[r2SCAN meta-GGA] Ti₄TaB₆ (Cmmm, orthorhombic) (remark: metallic, and in good metals electrons carry most of the heat): bulk over shear modulus = 1.09, longitudinal sound speed = 9.04 km/s, transverse sound speed = 5.80 km/s, mean sound speed = 6.37 km/s, Debye temperature = 877 K, minimum lattice thermal conductivity = 2.5 W/(m K)
[r2SCAN meta-GGA] Mg₈Sn₂Bi (C2/m, monoclinic): mean Bader charge (Mg) = 1.09 e, mean Bader charge (Sn) = -3.14 e, mean Bader charge (Bi) = -2.43 e
[r²SCAN+rVV10] Cs2NaEuBr6 (Fm-3m): nearest neighbours (Eu–Br) = 2.82 Å, nearest neighbours (Na–Br) = 2.83 Å, nearest neighbours (Cs–Br) = 4.00 Å
[r²SCAN+rVV10] KLiY₂Cl₈ (P2/m, monoclinic): electrons per atom (filled shells, K 3p) = 6.0, band centre from the valence band top (filled shells, K 3p) = -10.62 eV, electrons per atom (filled shells, Y 4d) = 1.6, electrons per atom (filled shells, Cl 3p) = 5.5, band centre from the valence band top (filled shells, Cl 3p) = -1.22 eV
[r2SCAN meta-GGA] Mn₃B₂ (P4/mbm, tetragonal): mean Bader basin volume (Mn) = 9.2 Å³, mean Bader basin volume (B) = 8.3 Å³
[r2SCAN meta-GGA] Mg₆Co₂In (Immm, orthorhombic): nearest neighbours (Co–Co) = 2.18 Å, nearest neighbours (Mg–Co) = 2.62 Å, nearest neighbours (Mg–In) = 2.90 Å
[r²SCAN+rVV10] Y₂Br₅ (P2₁/m, monoclinic): hole mass (along b) = 1.4 m_e
[r²SCAN+U] PbIn₂NpCl₈ (P2/m, monoclinic): electrons per atom (filled shells, Pb 6s) = 2.0, band centre from the valence band top (filled shells, Pb 6s) = -7.04 eV, electrons per atom (filled shells, Pb 6p) = 1.2, electrons per atom (filled shells, In 5s) = 1.9, band centre from the valence band top (filled shells, In 5s) = -1.90 eV, electrons per atom (filled shells, In 5p) = 0.7